rhombohedral Bi2CaGeO6 (R3) by QSGW → calculated minimum vertical band gap 5.087 eV, median optical transition energy 8.297 eV